Formula & Symmetry & Theory & Near-Fermi-level density of states (DOS, window half-width ≈ 0.2 eV) [states/eV per atom] \\
\hline
Ga4NP2As & P3m1 & GGA-PBEsol & 0.065 \\